First-principles data

reaction Mo((CH3)3CN)2(N(CH3)2)2(g) + Si2H6(g) → MoSi2(s) + (CH3)3CNH2(g) + CH3C(CH2)CH3(g) + 2 CH3NCH2(g) + 2 H2(g) + NH3(g); ωB97M-V with measured sublimation enthalpies and rev-vdW-DF2's formation energy of the solid (remark: this method missed its lab check); reaction enthalpy at 298 K -2.05 eV
t-zirconia, Zn_Zr; DD-RSH-CAM; zero phonon line (electron capture at charge +1) 4.98 eV; relaxation energy (electron capture at charge +1) 1.87 eV; mean phonon energy (electron capture at charge +1) 45 meV; lower bound on the Huang Rhys factor (electron capture at charge +1) 41.2; classical barrier to nonradiative capture (electron capture at charge +1) 1.29 eV; emission peak if radiative (electron capture at charge +1) 3.11 eV
gaseous SiH3I, name: iodosilane; ωB97X-D3(BJ); Si-H distance (center to ligand) 1.477 Å; Si-I distance 2.422 Å; H-Si-H angle 110 degrees; smallest H-Si-I angle 108 degrees; largest H-Si-I angle 109 degrees
germanium-I, Ta_i; HSE06 (remark: an unsure finite-size correction; a lower state may be missing; spin-orbit coupling matters here, and is left out; less sure for a partly filled d or f shell; a charge may not be stable; this method missed its lab check); transition level above valence band (+2/+1) 0.20 eV; transition level below conduction band (+2/+1) 0.56 eV
dissociation of an isolated CFClBrI molecule into CFClBr and I⁻ upon capture of a free electron; CCSD(T)//ωB97X-D3(BJ) (remark: not checked against measurements); thermochemical threshold energy at 0 K -1.09 eV
amorphous silicon oxycarbide with 9% C and no H (modelled as Si42C10O64), reaction Si-C + H2O → Si-OH + H-C of one molecule with one Si-C bond, at one 1.98 Å bond picked for a low product, with the attacked Si bonded to 3 O and 1 C, and the leaving C to 4 Si at angles of 108°, 108° and 120° to the bond, in the product; r2SCAN+rVV10 (remark: the glass is a bond-switching model); distance from the attacked Si to the leaving C 3.92 Å; distance from the attacked Si to the molecule's O 1.64 Å; distance from the molecule's O to the transferred H 3.89 Å; distance from the leaving C to the transferred H 1.10 Å
Be,O-codoped wurtzite Al0.75Sc0.25N with 2.08% of the cation sites occupied by Be and 2.08% of the anion sites by O, fully relaxed, single Al35Sc12BeN47O SQS; LDA (remark: not checked against measurements); lattice constant a 3.203 Å; lattice constant c 4.926 Å
dissociation of C2H5* into CH3* and CH2* on Mo/N-terminated β-Mo2N(001); rev-vdW-DF2; C-C distance in the transition state (breaking bond) 2.06 Å; magnitude of the transition state's imaginary frequency (rigid slab) 589 cm-1; net Bader charge on the adsorbate in the transition state -0.67 e; zero-point correction to the forward barrier -0.13 eV